First-principles data

Calculations on the (001) surface plane of orthorhombic TlMnCl3 (Pnma) (7.2 Å thick) with PBEsol yield a conduction band minimum below the vacuum level of 3.7 eV. Calculations on a neutral Hf-on-Sn antisite in a sheet of Hf2SnSe6 (36-atom cell) with PBEsol yield a conduction band minimum below the vacuum level of 5.5 eV.